DFT results

crystal	system	method	remark	harmonic vibrational wavenumber ν̃ [cm^-1]
amorphous SiO2 with 4.1 OH/nm²	band of the bend of OH bonded to Si (mixed with the Si-O stretch of OH bonded to Si; one mode per cell) at the reacting site after the step O-H* + (O)2Hf(NEtMe)2* → (O)3Hf(NEtMe)* + HNEtMe (earlier: Hf(NEtMe)4 binds at O-H and loses NEtMe as HNEtMe, then the grafted group loses NEtMe as HNEtMe to another O-H), supercell cross-section 1.5 nm²	r²SCAN+rVV10	such values missed their lab check in r2SCAN+rVV10; one small patch, and a learned potential made the glass; the product may have lower forms	906